Simulation summary

At the r2SCAN+rVV10 level, Sc3SbSe2 [P-3m1] shows a weighted surface energy γ̄ (Wulff shape) of 0.657 J/m^2, a relative area of the most exposed facet family in the Wulff construction of 100 %, an ECS flatness of 1, a Wulff shape elongation of 1, an ECS sphericity of 0.81 and a formation energy E_f of 5 nm NPs of -1.460 eV atom⁻¹. According to r²SCAN, C2CrSc [Pnma] (remark: with most of the surface rearranged) has a weighted surface energy γ̄ (Wulff shape) of 1.556 J/m^2, an ECS flatness of 1.01, a Wulff shape elongation of 1.01 and a formation energy E_f of 5 nm NPs of -0.154 eV atom⁻¹. According to r2SCAN+rVV10, Lu2O7V2 [C2/m] has a weighted surface energy γ̄ (Wulff shape) of 1.20 J/m^2, a relative area of the most exposed facet family in the Wulff construction of 24 %, an ECS flatness of 1.01, a Wulff shape elongation of 1.253, an ECS sphericity of 0.92 and a formation energy E_f of 5 nm NPs of -3.112 eV atom⁻¹. According to PBEsol, O5Ti3 [C2/m] has a weighted surface energy γ̄ (Wulff shape) of 0.913 J/m^2, a relative area of the most exposed facet family in the Wulff construction of 36 %, an ECS flatness of 1.07, a Wulff shape elongation of 1.1, an ECS sphericity of 0.89 and a formation energy E_f of 5 nm NPs of -2.975 eV atom⁻¹. At the r2SCAN+rVV10 level, ILa5Te4 [I4/m] shows a weighted surface energy γ̄ (Wulff shape) of 0.63 J/m^2, an ECS flatness of 1, a Wulff shape elongation of 1.01, an ECS sphericity of 0.86 and a formation energy E_f of 5 nm NPs of -1.522 eV atom⁻¹. According to PBEsol, As4CdGa2Sn [I-42m] has a weighted surface energy γ̄ (Wulff shape) of 0.607 J/m^2, a relative area of the most exposed facet family in the Wulff construction of 42 %, an ECS flatness of 1.01, a Wulff shape elongation of 1, an ECS sphericity of 0.95 and a formation energy E_f of 5 nm NPs of -0.061 eV atom⁻¹. At the r²SCAN level, C2SiTi4 [P6_3/mmc] shows a weighted surface energy γ̄ (Wulff shape) of 2.18 J/m^2, a relative area of the most exposed facet family in the Wulff construction of 49 %, an ECS flatness of 1, a Wulff shape elongation of 1.02, an ECS sphericity of 0.91 and a formation energy E_f of 5 nm NPs of -0.562 eV atom⁻¹. At the PBEsol level, AsGeTe2Zr2 [P-4m2] shows a weighted surface energy γ̄ (Wulff shape) of 0.46 J/m^2, a relative area of the most exposed facet family in the Wulff construction of 65 %, an ECS flatness of 4.06, a Wulff shape elongation of 1, an ECS sphericity of 0.67 and a formation energy E_f of 5 nm NPs of -0.796 eV atom⁻¹. At the r²SCAN level, Hf3NSn [Cmcm] shows a weighted surface energy γ̄ (Wulff shape) of 1.63 J/m^2, a relative area of the most exposed facet family in the Wulff construction of 41.1 %, an ECS flatness of 1.02, a Wulff shape elongation of 1.2, an ECS sphericity of 0.93 and a formation energy E_f of 5 nm NPs of -0.777 eV atom⁻¹. According to r²SCAN, Ta4Mo3Ir [Im-3m] has a weighted surface energy γ̄ (Wulff shape) of 3.07 J/m^2, an ECS flatness of 1, a Wulff shape elongation of 1, an ECS sphericity of 0.96 and a formation energy E_f of 5 nm NPs of 0.013 eV atom⁻¹. At the r²SCAN level, MnPd8Te2 [C2/m] (remark: with most of the surface rearranged) shows a weighted surface energy γ̄ (Wulff shape) of 0.97 J/m^2, a relative area of the most exposed facet family in the Wulff construction of 22.5 %, an ECS flatness of 1.15, a Wulff shape elongation of 1.04, an ECS sphericity of 0.93 and a formation energy E_f of 5 nm NPs of -0.166 eV atom⁻¹. At the PBEsol level, AgAlCd2S4 [I-42m] shows a weighted surface energy γ̄ (Wulff shape) of 0.49 J/m^2, a relative area of the most exposed facet family in the Wulff construction of 46 %, an ECS flatness of 1, a Wulff shape elongation of 1.08, an ECS sphericity of 0.94 and a formation energy E_f of 5 nm NPs of -0.607 eV atom⁻¹. At the r2SCAN+rVV10 level, AlCa2Mg3 [P6_3/mmc] shows a weighted surface energy γ̄ (Wulff shape) of 0.849 J/m^2, a relative area of the most exposed facet family in the Wulff construction of 31 %, an ECS flatness of 1, a Wulff shape elongation of 1.06, an ECS sphericity of 0.97 and a formation energy E_f of 5 nm NPs of -0.010 eV atom⁻¹. At the r2SCAN+U level, K2MoF5 [P212121] shows a weighted surface energy γ̄ (Wulff shape) of 0.36 J/m^2, a relative area of the most exposed facet family in the Wulff construction of 34 %, an ECS flatness of 1.05, a Wulff shape elongation of 1.52, an ECS sphericity of 0.90 and a formation energy E_f of 5 nm NPs of -2.925 eV atom⁻¹. According to r²SCAN, Sc5Hf5Ge6 [Amm2] has a weighted surface energy γ̄ (Wulff shape) of 1.70 J/m^2, an ECS flatness of 1.06, a Wulff shape elongation of 1.04, an ECS sphericity of 0.95 and a formation energy E_f of 5 nm NPs of -0.538 eV atom⁻¹. According to r2SCAN+rVV10, PdRh2Te6 [C2/m] has a weighted surface energy γ̄ (Wulff shape) of 0.65 J/m^2, a relative area of the most exposed facet family in the Wulff construction of 40 %, an ECS flatness of 2.054, a Wulff shape elongation of 1.04, an ECS sphericity of 0.84 and a formation energy E_f of 5 nm NPs of -0.282 eV atom⁻¹.